DFT-r2SCAN gives a neutral silicon antisite on the tellurium site in a sheet of Si2Te3 (Si-rich environment, 30 atoms per supercell) a formation energy of 1.64 eV.

DFT-HSE06 predicts that TiPt7(100) (I4/mmm, tetragonal) (7.8 Å thick) (remark: doubtful: it includes the strain energy of another functional's geometry) has a surface energy of 2.21 J/m2.

DFT-PBEsol predicts that Ir5Rh4Co(110) (P4/mmm, tetragonal) (7.6 Å thick) has a mean distance to the nearest neighbour of 2.575 Å, a distance between the film's outermost nuclei of 5.614 Å and a shortest distance between two atoms of 2.470 Å.

HSE06+D3 gives a 2D sheet of VPt3S4Se4 (Pm, monoclinic) (layer count 2) a theoretical band gap of 1.00 eV.

optB88-vdW gives LiAgAl2S4 (I-4, tetragonal) a formation energy of -1.23 eV/atom.

DFT-HSE06 predicts that a neutral gold monovacancy (site 2 of 3) in MnAu3 (Fmmm, orthorhombic) (simulation box of 32 atoms) has a density of states within about 0.4 eV of the Fermi level of 0.229 states/eV per atom, a net spin moment of the cell of 0.000 μB and a largest spin moment on one atom of 4.584 μB.

MACE-MPA-0 (machine-learned potential) predicts that ordered Mg0.25Cd0.75Se0.75Te0.25(11-20) (P3m1, trigonal) (10.9 Å thick) has a surface energy of 0.23 J/m2.

HSE06+D3 predicts that a sheet of Sb2SeTe2 (C2/m) (1 layer) has a mean distance to the nearest neighbour of 2.903 Å, a height between the outermost atoms of 7.376 Å, a lattice constant a of 4.164 Å and a lattice constant b of 21.64 Å.